{"compound": "InGaZnO4 (amorphous)", "system": "reaction In-O + HBr → In-Br + H-O of one molecule with one In-O bond, single 2.09 Å bond chosen for a low TS, attacked In in InO_5 coordination, leaving O in OZn_1In_2 coordination with angles of 93° and 132° to the bond, in the product", "method": "r²SCAN+rVV10", "remark": "a learned potential made the glass; other bonds change too; the molecule falls apart with no barrier", "Bader charge on In at the site of attack [e]": 1.88, "net Bader charge on the departing O [e]": -1.27, "Bader effective charge of the Br atom originating from the molecule [e]": -0.61, "Bader effective charge of the H atom that undergoes transfer [e]": 0.60}